DFT results

Formula	Space group	System	Functional	Result
Zn₂CdMgO₄	Pm, no. 6	+1% (010) biaxial strain	PBEsol	longest Mg–neighbour distance in the first coordination sphere 2.008 Å; out-of-plane strain normal to (010) -1.125 %
Pt₅RhMg₆	Cmmm, no. 65	-	r2SCAN	longest Mg–neighbour distance in the first coordination sphere 3.302 Å
Cu₂Mg₂CsAs₃	Pmmm, no. 47	-	r2SCAN	longest Mg–neighbour distance in the first coordination sphere 2.946 Å
Mg2Ni2Si3	C2/m	-1% uniaxial strain along [100]	r2SCAN	longest Mg–neighbour distance in the first coordination sphere 3.040 Å; average lateral strain 0.166 %
beta-NaFeO2-type MgSiN₂	-	P = 6 GPa	HSE06	longest Mg–neighbour distance in the first coordination sphere 2.092 Å; relative volume variation -2.935 %
V₅MgO₁₂	C2, no. 5	-1% strain applied along the [100] axis	HSE06	longest Mg–neighbour distance in the first coordination sphere 2.169 Å; average lateral strain 0.320 %
ZnMg₅	Amm2, no. 38	+3% (100) biaxial strain	r2SCAN	longest Mg–neighbour distance in the first coordination sphere 3.380 Å; out-of-plane strain normal to (100) -1.419 %
Cu₄MgCaSr₂Sb₄	C2/m, no. 12	+0.5% (001) biaxial strain	r2SCAN	longest Mg–neighbour distance in the first coordination sphere 3.228 Å; out-of-plane strain normal to (001) -0.294 %
CoCdMgAs₂O₈	P1, no. 1	-0.8% (001) biaxial strain	PBEsol	longest Mg–neighbour distance in the first coordination sphere 2.150 Å; out-of-plane strain normal to (001) 0.431 %
wurtzite-derived Mg₂PN₃	-	-0.75% strain applied along the [001] axis	HSE06	longest Mg–neighbour distance in the first coordination sphere 2.138 Å; average lateral strain 0.197 %
Mg2CdZnO4	Pm	+0.8% uniaxial strain along [100]	PBEsol	longest Mg–neighbour distance in the first coordination sphere 2.024 Å; average lateral strain -0.276 %
Ag₆Ti₂HfMg₃	Cmmm, no. 65	+2% strain applied along the [100] axis	r2SCAN	longest Mg–neighbour distance in the first coordination sphere 3.121 Å; average lateral strain -0.684 %
MgZnSSe	Pm	-0.8% biaxial strain in the (001) plane	PBEsol	longest Mg–neighbour distance in the first coordination sphere 2.545 Å; out-of-plane strain normal to (001) 0.692 %
Pb₃MgS₄	C2/m, no. 12	-1% (001) biaxial strain	HSE06	longest Mg–neighbour distance in the first coordination sphere 2.701 Å; out-of-plane strain normal to (001) 0.689 %
SnMgP₂O₈	C2/m, no. 12	+0.5% (010) biaxial strain	r2SCAN	longest Mg–neighbour distance in the first coordination sphere 2.210 Å; out-of-plane strain normal to (010) -0.225 %
inverse spinel TiMg₂O₄	Imma, no. 74	-	PBEsol	longest Mg–neighbour distance in the first coordination sphere 2.106 Å
Mg2TiSiN4	Pmn21	+1% biaxial strain in the (001) plane	HSE06	longest Mg–neighbour distance in the first coordination sphere 2.130 Å; out-of-plane strain normal to (001) -1.042 %
α-Mg₂C₃	-	-	HSE06	longest Mg–neighbour distance in the first coordination sphere 2.463 Å
Anh-B (Mg₁₄Si₅O₂₄)	-	+2% (001) biaxial strain	HSE06	longest Mg–neighbour distance in the first coordination sphere 2.305 Å; out-of-plane strain normal to (001) -1.031 %
Al₂Mg₃Co₆Si	Immm, no. 71	-	r2SCAN	longest Mg–neighbour distance in the first coordination sphere 2.869 Å
AlMg₂SbN₄	Pmn2₁, no. 31	-1.5% strain applied along the [001] axis	HSE06	longest Mg–neighbour distance in the first coordination sphere 2.097 Å; average lateral strain 0.357 %
ZnCdMg₂S₄	Cm, no. 8	P = 6 GPa	r2SCAN	longest Mg–neighbour distance in the first coordination sphere 2.385 Å; relative volume variation -7.555 %
Zn₆AgCuMg	Cm, no. 8	-0.75% (010) biaxial strain	r2SCAN	longest Mg–neighbour distance in the first coordination sphere 2.846 Å; out-of-plane strain normal to (010) 0.823 %
MgCu₂Cl₄	Aem2, no. 39	P = 0.5 GPa	PBEsol	longest Mg–neighbour distance in the first coordination sphere 2.367 Å; relative volume variation -2.184 %